tetragonal ZrO2 (P42/nmc), clamped to the polar phase's (101) plane at -2% biaxial strain, in its own lowest orientation by r2SCAN (remark: the same calculation in r2SCAN+rVV10 missed its lab check) -> ΔE relative to the polar Pca2_1 film 29.0 meV per formula unit